{"compound": "ordered CdBr1.5Cl0.5", "space_group": "Pm", "method": "r2SCAN+rVV10", "mean electron mass [electron masses]": 0.32}
{"compound": "La3Mg2Zn", "space_group": "P4/mmm", "method": "r2SCAN", "absorption of a small sphere in water (400 to 700 nm) [μm²/μm³]": 20, "absorption of a small sphere in water (700 to 1350 nm) [μm²/μm³]": 4.9}